Computed values

[r2SCAN+rVV10 on rescaled PBEsol geometries] W in #229, atomic C_ads on the (110) face, unreconstructed vicinal (5 4 -1) surface, steps along [1-11], terrace width 11.6 Å, one C atom per 8.2 Å of step length (remark: this method missed its lab check): energetic preference for the best step site over the best terrace site (positive for accumulation at steps) = -0.23 eV, ΔE_step per unit step length (C, terrace → step) = 28 meV/Å, log10 of the step-to-terrace site occupancy ratio (most stable site of each, dilute Boltzmann estimate at 25 °C) = -3.9, log10 of the step-to-terrace site occupancy ratio (most stable site of each, dilute Boltzmann estimate at 200 °C) = -2.4, log10 of the step-to-terrace site occupancy ratio (most stable site of each, dilute Boltzmann estimate at 400 °C) = -1.7